Q: What does LDA give for VGeS4 (I41md) (remark: doubtful: it includes the strain energy of another functional's geometry)?
A: The alloy formation enthalpy from the P42/mnm parent compounds VS2 and GeS2 is -8.959 meV per atom.